Relaxed structures from a DFT study of W on Hf's site near the interface of amorphous HfO2 on monolayer WS2

They can include metastable forms and reference structures, such as a clean host or a free molecule. Learned potentials proposed many of the starting structures, and made any amorphous part.

A periodic cell (H16Hf91O192S64W33, charge -1, net moment 1 μB), relaxed in HSE06+D3(BJ):
396
Lattice="12.6809 10.9819 0 -12.6808 10.9819 0 0 0 19.6542" pbc="T T T"
S 1.219 1.54 1.527
S -0.364 4.271 1.536
S 2.795 4.276 1.536
S -5.123 7.018 1.518
S -1.946 7.01 1.51
S 1.223 7.023 1.512
S 4.373 7.039 1.526
S 7.547 7.032 1.489
S -9.865 9.786 1.506
S -6.71 9.784 1.531
S -3.526 9.79 1.512
S -0.348 9.79 1.502
S 2.812 9.791 1.518
S 5.963 9.797 1.531
S 9.128 9.821 1.528
S -8.302 12.524 1.516
S -5.124 12.518 1.502
S -1.93 12.526 1.542
S 1.225 12.52 1.546
S 4.383 12.527 1.542
S 7.554 12.528 1.54
S -3.524 15.245 1.512
S -0.35 15.247 1.524
S -6.713 15.256 1.508
S 5.973 15.255 1.542
S -1.942 17.991 1.49
S 1.234 18.003 1.502
S 4.386 18.014 1.533
S -0.353 20.776 1.484
S -3.528 4.266 1.554
S 10.732 12.535 1.558
S 2.804 15.255 1.55
W -1.93 8.854 3.041
W 7.548 8.855 3.049
W -3.547 17.09 3.034
W -1.938 19.84 3.022
W 1.224 19.839 3.04
W -0.356 0.613 3.077
W -1.941 3.376 3.111
W 1.22 3.361 3.094
W -6.707 6.116 3.078
W -3.539 6.114 3.073
W -0.357 6.111 3.071
W 2.805 6.111 3.074
W 5.973 6.112 3.051
W -8.291 8.864 3.071
W -5.123 8.857 3.054
W 1.227 8.857 3.056
W 4.389 8.865 3.073
W -9.879 11.608 3.075
W -6.709 11.611 3.065
W -3.541 11.612 3.058
W -0.358 11.597 3.09
W 2.803 11.607 3.095
W 5.969 11.61 3.092
W 9.136 11.617 3.093
W -8.29 14.348 3.071
W -5.121 14.349 3.053
W 1.221 14.346 3.103
W -1.946 14.358 3.083
W 4.39 14.351 3.099
W 7.556 14.352 3.095
W -0.354 17.092 3.051
W 2.808 17.097 3.077
S 1.216 1.521 4.631
S -3.539 4.299 4.646
S -0.35 4.301 4.646
S 2.82 4.283 4.633
S -5.121 7.043 4.619
S -1.953 7.035 4.601
S 1.23 7.032 4.619
S 4.399 7.026 4.614
S 7.56 7.026 4.594
S 9.152 9.736 4.569
S -9.884 9.769 4.613
S -6.699 9.779 4.62
S -3.523 9.756 4.569
S -0.353 9.75 4.604
S 2.802 9.762 4.624
S 5.98 9.765 4.629
S -8.289 12.52 4.624
S -5.128 12.526 4.611
S -1.974 12.514 4.623
S 1.212 12.51 4.649
S 4.386 12.52 4.65
S 7.549 12.523 4.65
S 10.731 12.505 4.644
S -6.698 15.27 4.608
S -3.548 15.28 4.607
S -0.368 15.287 4.63
S 2.81 15.278 4.646
S 5.974 15.279 4.641
S -1.966 18.009 4.563
S 1.222 18.019 4.607
S 4.392 18.021 4.628
S -0.358 20.726 4.581
H -3.566 10.133 6.739
H 9.044 10.179 6.67
H -1.45 18.652 6.782
H -1.41 7.46 6.97
H -3.636 3.447 7.148
O -0.596 18.653 7.22
O 11.92 10.731 7.266
O -1.064 10.795 7.309
O -10.174 12.993 7.261
O -0.798 13.579 7.258
O -0.598 2.622 7.38
O -0.544 7.591 7.363
O -3.695 10.82 7.395
O 9.175 10.826 7.367
O 2.611 13.344 7.41
H -6.057 16.395 7.502
H 6.195 16.442 7.492
O -5.951 6.264 7.576
Hf 10.741 12.234 7.573
Hf -2.287 12.382 7.625
O -4.087 13.805 7.608
O 1.437 15.825 7.586
O 1.637 4.792 7.663
O 3.686 6.636 7.693
O -2.016 16.23 7.682
O -5.284 16.954 7.693
O 3.579 17.466 7.741
O -8.376 9.734 7.841
O 1.842 9.851 7.847
O 4.252 9.861 7.86
O 8.987 13.836 7.91
O -7.306 14.9 7.888
O 5.261 14.858 7.891
O -10.78 9.762 7.966
O 5.152 12.12 8.248
O -1.658 5.083 8.341
Hf -0.129 9.454 8.318
Hf -9.587 11.457 8.336
Hf 3.009 11.587 8.322
O -7.499 12.01 8.264
Hf 0.833 13.895 8.309
Hf 3.456 15.559 8.339
Hf 1.079 2.873 8.383
Hf 3.631 4.739 8.352
W -3.547 15.589 8.373
Hf -0.047 16.917 8.382
Hf -0.058 20.317 8.42
O 7.581 9.026 8.457
Hf 0.129 5.882 8.602
Hf 3.184 8.28 8.578
O -5.122 8.931 8.556
Hf -6.069 13.48 8.638
Hf 3.213 19.149 8.612
Hf 6.579 13.606 8.687
Hf 5.967 10.283 8.804
Hf -6.713 10.144 8.897
O 1.202 18.471 8.962
O 1.273 7.616 9.072
O 1.011 12.098 9.144
O 7.481 11.683 9.249
O 1.068 1.105 9.334
Hf -5.48 6.989 9.303
H -2.593 14.582 9.347
O -1.959 19.826 9.347
Hf 7.31 7.194 9.384
O -1.983 8.855 9.428
Hf 9.162 10.025 9.39
O -5.187 11.6 9.351
O -3.565 6.439 9.454
O 5.375 8.022 9.485
Hf -3.597 10.05 9.471
O 10.473 11.698 9.456
O -2.352 11.797 9.499
O -0.055 15.273 9.522
O -3.529 17.272 9.506
O 2.974 3.203 9.626
Hf -3.029 4.432 9.601
O -7.396 8.041 9.583
O -5.025 15.154 9.584
O 7.51 15.364 9.6
O 2.51 14.353 9.774
O 0.517 4.28 9.863
O 3.745 5.506 10.241
O 3.874 16.34 10.245
O 0.362 9.868 10.258
O -9.485 11.093 10.341
O 3.088 11.304 10.303
O -0.559 17.501 10.33
O 0.468 20.627 10.398
O -0.408 6.592 10.509
O 5.937 13.512 10.546
O -1.587 3.186 10.609
O -6.647 13.482 10.571
O 3.117 8.369 10.67
O 5.705 10.566 10.72
O 2.987 19.121 10.687
O 8.451 8.391 10.823
O -6.866 10.486 10.833
O -4.213 8.502 10.905
O 6.539 6.168 11.028
Hf -2.433 7.351 10.967
O -0.657 13.468 11.043
O 8.535 13.561 11.05
O -6.187 6.181 11.142
Hf 0.84 8.161 11.149
Hf -2.429 18.017 11.079
Hf 4.665 7.007 11.229
Hf -11.48 11.453 11.216
Hf 0.944 11.712 11.153
Hf 0.838 18.821 11.158
O 8.875 10.843 11.297
Hf 10.312 12.538 11.335
O -4.104 13.512 11.316
Hf 4.599 17.931 11.276
O -2.383 5.348 11.36
O -3.757 10.859 11.421
Hf 7.096 11.995 11.408
Hf -2.36 12.527 11.441
Hf 3.103 3.902 11.533
Hf -5.559 11.996 11.521
Hf 3.028 14.949 11.614
Hf -5.667 15.064 11.583
Hf 6.872 15.101 11.599
Hf -0.421 15.416 11.57
Hf -0.432 4.676 11.655
Hf 3.916 10.236 11.795
O -2.187 16.174 11.767
Hf -8.59 10.208 11.937
O 1.473 16.309 11.903
O 1.592 5.194 12.024
O 1.883 2.221 12.132
O -1.043 19.11 12.143
O -0.619 0.735 12.197
O -1.033 8.297 12.175
O 1.879 13.23 12.243
O 5.179 8.623 12.446
O 1.908 10.219 12.368
O -0.712 11.386 12.355
O 4.966 15.076 12.439
O -7.641 15.161 12.352
O -7.53 8.541 12.535
O -10.546 10.217 12.529
Hf 8.316 9.253 12.743
Hf -4.377 9.238 12.824
O 1.577 7.816 12.945
O -3.37 7.333 13.022
O 4.515 11.589 13.032
O 1.544 18.824 13.015
O -4.448 4.609 13.06
O 3.829 6.502 13.07
O 7.109 10.783 13.125
O -8.036 11.643 13.07
O 6.902 13.321 13.061
O -4.456 15.657 13.139
O 3.758 17.407 13.094
O -3.39 18.334 13.051
O -5.784 13.375 13.178
O -5.517 10.806 13.261
O 9.826 12.62 13.311
O -0.352 3.511 13.359
O -0.487 6.077 13.545
O 9.979 9.801 13.545
O -2.769 12.647 13.451
O -0.265 14.607 13.529
O 2.925 3.929 13.732
O -2.725 9.726 13.68
O 2.787 15.022 13.778
Hf 1.897 6.026 13.94
O -0.357 17.221 13.92
Hf 1.775 17.03 14.029
Hf 1.391 2.564 14.143
Hf -1.583 7.849 14.12
Hf 11.223 11.32 14.149
Hf -1.585 18.905 14.107
O -6.628 5.886 14.214
O 6.083 5.973 14.247
Hf -1.477 11.226 14.244
Hf 1.356 13.544 14.24
Hf 5.032 7.732 14.275
Hf 1.617 9.411 14.314
Hf 8.564 13.935 14.31
Hf -4.608 6.231 14.412
Hf -7.681 7.634 14.364
O -5.494 8.246 14.404
O 7.214 8.313 14.392
Hf 5.907 11.851 14.396
Hf -4.064 13.986 14.359
Hf 1.667 20.393 14.403
Hf 4.77 4.414 14.47
Hf -6.694 11.873 14.525
Hf 4.676 15.406 14.51
Hf -4.573 17.266 14.492
O -0.366 20.556 14.512
O -0.397 9.455 14.682
O -10.919 11.494 14.699
O 1.724 11.455 14.695
O 3.571 9.101 14.783
O -9.045 9.1 14.864
Hf -1.069 4.736 15.089
O -2.686 6.08 15.14
O 4.817 13.427 15.183
O -7.818 13.455 15.227
O -2.601 17.184 15.232
O 0.995 4.541 15.266
O 1.485 7.49 15.309
Hf -1.032 15.757 15.289
O -0.186 1.746 15.352
O -2.45 3.233 15.445
O 3.52 5.791 15.434
O -0.209 12.654 15.434
O 1.448 18.505 15.421
O -4.865 4.457 15.528
O 7.561 12.675 15.547
O 1.032 15.532 15.472
O 3.552 16.891 15.481
O 5.716 10.299 15.645
O -5.081 12.765 15.633
O -2.439 14.25 15.563
O -4.799 15.532 15.606
O -6.894 10.319 15.778
O 10.249 11.496 15.835
O -2.493 11.459 15.935
O -2.56 19.679 15.943
O -2.849 8.666 15.988
O 2.315 2.572 16.125
O -0.697 6.683 16.155
O 2.294 13.501 16.181
O 5.219 7.787 16.321
O -7.364 7.797 16.366
O -4.804 6.856 16.498
Hf 7.017 8.914 16.535
O 7.889 7.015 16.579
Hf -5.528 8.855 16.597
O 1.672 9.611 16.635
O 5.315 15.445 16.639
O -0.583 17.415 16.643
O -10.942 9.664 16.666
Hf -11.326 11.694 16.733
O -7.325 15.494 16.651
Hf 3.878 9.46 16.82
Hf 1.29 11.631 16.756
Hf -8.695 9.499 16.873
Hf -1.408 2.094 17.024
O -0.815 4.141 17.1
Hf -2.493 7.045 17.116
Hf -1.421 13.012 17.117
Hf 4.271 13.341 17.145
Hf 0.84 7.709 17.159
O 8.147 10.386 17.247
Hf -8.397 13.438 17.163
Hf -2.361 18.111 17.206
Hf 1.267 3.986 17.252
Hf -5.446 5.002 17.349
O -4.59 10.491 17.333
O 3.358 11.445 17.341
O -0.785 14.981 17.265
Hf 0.965 18.673 17.309
Hf 3.848 5.987 17.413
Hf 10.385 10.165 17.404
O 12.153 11.131 17.436
O -9.279 11.512 17.351
Hf 1.286 14.902 17.398
Hf -5.421 16.075 17.409
Hf -2.43 10.132 17.453
O -0.592 11.026 17.503
Hf 7.797 12.441 17.51
Hf 3.866 16.922 17.483
Hf -4.895 12.529 17.603
O 1.614 5.926 17.782
O 3.088 7.881 17.806
O 3.154 18.87 17.829
O 1.768 16.846 17.938
O 0.565 2.252 18.001
O 3.269 4.027 18.049
O -1.043 8.326 17.965
O 5.853 12.454 17.951
O -6.84 12.589 18.013
O -0.845 19.473 17.965
O 5.629 9.423 18.12
O 0.606 13.106 18.082
O 7.848 14.329 18.135
O 3.328 14.895 18.095
O -6.943 9.295 18.197
O 9.803 12.235 18.189
O -4.828 14.432 18.221
O -3.425 16.633 18.247
O -3.482 5.585 18.252
O -3.685 8.407 18.33
O -2.907 12.247 18.294
O -6.958 6.076 18.549
O 5.68 6.139 18.534
O 9.368 8.542 18.516
H 5.803 10.303 18.479
H -3.108 4.797 18.649
H -3.045 15.823 18.594
H -6.698 10.096 18.668
H -6.788 6.94 18.936
H 5.826 6.97 18.993
H -3.849 8.189 19.247
H -2.958 19.333 19.387

A periodic cell (H16Hf91O192S64W33, charge -2), relaxed in HSE06+D3(BJ):
396
Lattice="12.6809 10.9819 0 -12.6808 10.9819 0 0 0 19.6542" pbc="T T T"
S 1.225 1.526 1.529
S -0.357 4.259 1.541
S 2.802 4.263 1.542
S -5.115 7.007 1.526
S -1.939 6.999 1.52
S 1.229 7.011 1.522
S 4.38 7.024 1.534
S 7.555 7.014 1.497
S -9.857 9.771 1.509
S -6.699 9.768 1.536
S -3.518 9.776 1.522
S -0.344 9.776 1.515
S 2.816 9.775 1.528
S 5.969 9.779 1.538
S 9.133 9.804 1.533
S -8.295 12.51 1.52
S -5.116 12.504 1.505
S -1.924 12.512 1.545
S 4.388 12.511 1.548
S 7.559 12.512 1.544
S -6.705 15.242 1.514
S -3.518 15.231 1.511
S -0.344 15.231 1.526
S 5.979 15.242 1.546
S -1.938 17.974 1.494
S 1.24 17.988 1.504
S 4.394 18 1.537
S -0.348 20.759 1.486
S -3.522 4.254 1.557
S 1.23 12.503 1.552
S 10.737 12.52 1.56
S 2.811 15.24 1.553
W -3.54 17.068 3.042
W -1.933 19.824 3.025
W 1.231 19.824 3.042
W -0.351 0.598 3.078
W 1.226 3.346 3.098
W -1.935 3.362 3.113
W -6.699 6.102 3.084
W -3.532 6.101 3.08
W -0.351 6.097 3.079
W 2.811 6.097 3.082
W 5.98 6.096 3.058
W -8.283 8.85 3.075
W -5.114 8.844 3.065
W -1.925 8.842 3.054
W 1.231 8.843 3.069
W 4.394 8.849 3.082
W 7.555 8.838 3.056
W -9.873 11.593 3.077
W -6.702 11.596 3.068
W -3.534 11.6 3.065
W -0.354 11.586 3.099
W 2.808 11.593 3.102
W 5.975 11.595 3.098
W 9.142 11.601 3.096
W -8.283 14.333 3.076
W -5.11 14.335 3.057
W -1.945 14.345 3.086
W 1.228 14.331 3.106
W 4.396 14.336 3.103
W 7.562 14.337 3.098
W -0.348 17.076 3.054
W 2.814 17.083 3.08
S 1.221 1.505 4.633
S -3.533 4.282 4.65
S -0.344 4.284 4.649
S 2.826 4.266 4.638
S -5.114 7.028 4.627
S -1.947 7.02 4.61
S 1.236 7.016 4.629
S 4.407 7.01 4.621
S 7.568 7.008 4.602
S -3.517 9.749 4.585
S -0.349 9.742 4.619
S 2.809 9.749 4.634
S 5.988 9.749 4.636
S 9.16 9.72 4.575
S -9.878 9.754 4.615
S -6.693 9.766 4.626
S -8.282 12.505 4.628
S -5.122 12.511 4.614
S -1.97 12.506 4.63
S 10.738 12.491 4.644
S -6.689 15.252 4.613
S -3.541 15.264 4.624
S -0.363 15.272 4.632
S 2.817 15.264 4.649
S 5.981 15.265 4.645
S -1.959 17.991 4.568
S 1.228 18.003 4.609
S 4.398 18.006 4.632
S -0.351 20.71 4.582
S 1.217 12.498 4.655
S 4.393 12.506 4.655
S 7.556 12.508 4.653
H 9.051 10.182 6.674
H -3.317 10.239 6.795
H -1.437 18.638 6.779
H -1.406 7.489 6.968
H -3.634 3.446 7.137
O -0.782 13.565 7.196
O -0.574 18.662 7.198
O 11.92 10.742 7.251
O -1.125 10.846 7.35
O -10.191 12.992 7.252
O -0.608 2.635 7.374
O -0.542 7.629 7.362
O 9.171 10.837 7.365
O -3.688 10.876 7.409
O 2.61 13.34 7.387
H -6.03 16.438 7.437
O -4.2 13.704 7.541
H 6.185 16.443 7.504
O 1.626 4.806 7.65
O -5.963 6.268 7.578
Hf 10.74 12.238 7.574
O 1.426 15.83 7.577
O 3.678 6.655 7.681
Hf -2.381 12.544 7.713
O -1.996 16.288 7.654
O -5.276 16.998 7.677
O 3.565 17.474 7.74
O -8.388 9.73 7.838
O 1.831 9.863 7.845
O 4.247 9.87 7.855
O 8.991 13.839 7.902
O -7.348 14.897 7.853
O 5.25 14.861 7.891
O -10.787 9.768 7.961
O 5.148 12.118 8.248
Hf 3.619 4.759 8.341
O -1.666 5.107 8.323
Hf -0.167 9.519 8.303
Hf -9.593 11.46 8.328
Hf 3.003 11.594 8.32
O -7.517 12.005 8.251
Hf 0.82 13.891 8.261
W -3.511 15.536 8.315
Hf 3.442 15.564 8.333
Hf 1.071 2.884 8.374
Hf -0.082 16.906 8.381
Hf -0.069 20.32 8.407
O -5.129 8.943 8.546
O 7.588 9.029 8.457
Hf 0.124 5.905 8.592
Hf 3.172 8.293 8.573
Hf -6.082 13.499 8.594
Hf 3.194 19.154 8.614
Hf 6.566 13.601 8.684
Hf 5.964 10.268 8.807
Hf -6.721 10.152 8.888
O 1.18 18.476 8.972
O 1.283 7.609 9.084
O 1.005 12.11 9.134
H -2.499 14.359 9.092
O 1.051 1.121 9.329
Hf -5.488 7.013 9.296
O 7.475 11.682 9.251
O -1.953 19.839 9.313
O -3.577 6.446 9.444
Hf 7.341 7.173 9.363
O -1.996 8.86 9.426
Hf 9.164 10.022 9.391
O -5.2 11.6 9.352
O 5.382 8.041 9.483
Hf -3.598 10.074 9.461
O 10.473 11.703 9.457
O -2.353 11.795 9.541
O -5.037 15.13 9.527
O -0.049 15.249 9.513
O -3.52 17.26 9.525
O 2.958 3.218 9.617
Hf -3.032 4.444 9.582
O -7.404 8.046 9.583
O 7.51 15.353 9.593
O 0.503 4.297 9.849
O 2.524 14.343 9.762
O 3.745 5.518 10.235
O 3.859 16.349 10.24
O 0.347 9.888 10.256
O -9.502 11.1 10.335
O 3.077 11.315 10.304
O -0.568 17.473 10.344
O 0.456 20.636 10.391
O -0.42 6.604 10.503
O 5.93 13.513 10.545
O -1.596 3.194 10.598
O -6.654 13.483 10.559
O 3.118 8.387 10.666
O 5.694 10.574 10.72
O 2.98 19.13 10.69
O 8.467 8.398 10.825
O -6.889 10.495 10.825
O -4.227 8.509 10.897
O 6.54 6.161 11.006
Hf -2.443 7.362 10.954
O -6.193 6.182 11.131
Hf 0.832 8.178 11.133
Hf 0.928 11.728 11.143
O -0.646 13.455 11.053
O 8.527 13.562 11.058
Hf -2.446 17.968 11.087
Hf 4.677 7.023 11.207
Hf -11.49 11.459 11.205
Hf 0.817 18.829 11.15
O -2.393 5.356 11.347
O 8.874 10.849 11.297
Hf 10.305 12.547 11.331
O -4.109 13.524 11.322
Hf 4.592 17.933 11.27
O -3.768 10.864 11.427
Hf 7.091 11.995 11.404
Hf 3.104 3.912 11.521
Hf -5.57 12.001 11.503
Hf -2.366 12.539 11.452
Hf -5.661 15.064 11.531
Hf -0.441 4.687 11.642
Hf 3.028 14.944 11.602
Hf 6.872 15.104 11.588
Hf -0.415 15.407 11.554
Hf 3.903 10.241 11.789
O -2.184 16.143 11.807
Hf -8.605 10.205 11.928
O 1.473 16.297 11.904
O 1.585 5.194 12.015
O 1.878 2.227 12.123
O -1.056 19.108 12.135
O -0.626 0.743 12.196
O -1.045 8.304 12.169
O 1.88 13.231 12.242
O -7.641 15.163 12.34
O 5.178 8.628 12.443
O 1.896 10.223 12.364
O -0.718 11.389 12.367
O 4.964 15.083 12.432
O -7.536 8.544 12.529
O -10.562 10.217 12.521
Hf 8.315 9.252 12.735
Hf -4.386 9.245 12.813
O 1.565 7.82 12.932
O -3.38 7.336 13.014
O 4.504 11.588 13.035
O 1.535 18.822 13.007
O -4.454 4.612 13.056
O 3.825 6.508 13.052
O 7.105 10.783 13.121
O -8.068 11.633 13.079
O 6.893 13.323 13.06
O -4.482 15.661 13.128
O 3.755 17.412 13.094
O -3.399 18.329 13.053
O -5.545 10.798 13.243
O -5.796 13.364 13.174
O -0.361 3.517 13.348
O 9.822 12.623 13.311
O -0.498 6.082 13.534
O 9.976 9.801 13.542
O -2.785 12.64 13.462
O -0.264 14.606 13.529
O 2.922 3.934 13.721
O -2.736 9.727 13.682
O 2.787 15.02 13.776
Hf 1.896 6.032 13.925
O -0.359 17.226 13.922
Hf 1.771 17.028 14.021
Hf 1.383 2.57 14.129
Hf -1.592 7.851 14.107
Hf 11.219 11.32 14.141
Hf -1.589 18.905 14.098
O -6.633 5.89 14.211
O 6.074 5.98 14.244
Hf -1.487 11.225 14.245
Hf 1.353 13.545 14.235
Hf 5.021 7.731 14.265
Hf 1.607 9.415 14.304
Hf 8.557 13.937 14.304
Hf -4.081 13.988 14.344
Hf 4.77 4.414 14.448
Hf -4.614 6.236 14.406
Hf -7.684 7.639 14.358
O -5.5 8.248 14.401
O 7.208 8.316 14.388
Hf 5.901 11.851 14.389
Hf 1.662 20.393 14.394
Hf -6.705 11.873 14.51
Hf 4.672 15.407 14.503
Hf -4.582 17.264 14.484
O -0.371 20.555 14.508
O -0.406 9.452 14.682
O -10.929 11.496 14.69
O 1.719 11.455 14.694
O 3.562 9.103 14.777
O -9.051 9.102 14.86
Hf -1.074 4.741 15.078
O -2.693 6.085 15.134
O 4.813 13.43 15.18
O -7.823 13.46 15.216
O -2.607 17.184 15.229
O -0.192 1.752 15.342
O 0.99 4.547 15.253
O 1.48 7.492 15.299
Hf -1.038 15.755 15.279
O -2.457 3.239 15.439
O 3.52 5.798 15.418
O -0.215 12.653 15.433
O 1.447 18.506 15.415
O -4.871 4.459 15.523
O 7.557 12.677 15.544
O 1.028 15.534 15.468
O 3.546 16.888 15.479
O 5.707 10.303 15.643
O -5.09 12.766 15.627
O -2.449 14.252 15.554
O -4.806 15.532 15.601
O -6.896 10.32 15.775
O 10.245 11.499 15.828
O -2.502 11.459 15.94
O -2.566 19.68 15.938
O -2.868 8.674 15.993
O 2.31 2.576 16.113
O -0.705 6.687 16.146
O 2.289 13.502 16.179
O 5.211 7.79 16.314
O -7.368 7.799 16.362
O -4.81 6.857 16.496
Hf 7.01 8.914 16.524
O 7.882 7.016 16.576
Hf -5.531 8.859 16.592
O 1.665 9.613 16.632
O 5.312 15.446 16.637
O -7.33 15.496 16.644
O -0.587 17.416 16.64
O -10.946 9.667 16.66
Hf -11.33 11.697 16.721
Hf 3.871 9.463 16.812
Hf 1.282 11.633 16.753
Hf -8.699 9.502 16.867
Hf -1.413 2.097 17.014
O -0.819 4.144 17.09
Hf -2.5 7.05 17.11
Hf 0.834 7.712 17.148
Hf -1.43 13.015 17.111
Hf 4.265 13.343 17.14
Hf 1.262 3.99 17.239
O 8.141 10.386 17.242
Hf -8.401 13.446 17.151
Hf -2.366 18.111 17.199
Hf -5.45 5.003 17.344
O -4.599 10.492 17.343
O 3.352 11.447 17.338
O -9.283 11.517 17.34
O -0.792 14.982 17.257
Hf 0.961 18.675 17.301
Hf 3.845 5.991 17.398
Hf 10.382 10.166 17.397
O 12.15 11.135 17.427
Hf 1.279 14.905 17.393
Hf -5.428 16.076 17.403
Hf -2.438 10.136 17.458
O -0.599 11.029 17.505
Hf 7.792 12.441 17.505
Hf 3.862 16.924 17.478
Hf -4.902 12.533 17.595
O 1.608 5.929 17.769
O 3.083 7.883 17.799
O 3.149 18.873 17.824
O 5.848 12.458 17.948
O 1.764 16.849 17.934
O 0.561 2.256 17.991
O 3.262 4.032 18.037
O -1.049 8.328 17.959
O -6.848 12.596 18.006
O -0.848 19.478 17.957
O 5.622 9.424 18.114
O 0.6 13.11 18.079
O 7.844 14.329 18.131
O 3.323 14.897 18.09
O -3.485 5.586 18.247
O -6.949 9.296 18.195
O 9.799 12.237 18.183
O -4.835 14.435 18.217
O -3.431 16.636 18.242
O -3.689 8.406 18.335
O -2.914 12.254 18.293
O -6.962 6.078 18.547
O 5.671 6.14 18.529
O 9.368 8.544 18.513
H 5.796 10.304 18.473
H -3.11 4.797 18.642
H -3.053 15.828 18.597
H -6.702 10.097 18.665
H -6.793 6.943 18.931
H 5.816 6.97 18.99
H -3.849 8.188 19.253
H -2.954 19.335 19.382
